first intermediate in the aqueous cleavage of the Si-O bond of Si(OH)3-OGe(OH)3 (a cluster model of SiGe's oxide) by H2F3⁻, 3 further explicit waters, etchant at 1 mol/L, associative path; at this point: adduct
functional: ωB97M-V/SMD//B3LYP-D4
WBI(Si–O_leaving): 0.51
IAO partial charge of the central Si: 1.91 e
IAO charge on the leaving O: -0.94 e
Wiberg bond index of the newly formed Si–F bond: 0.49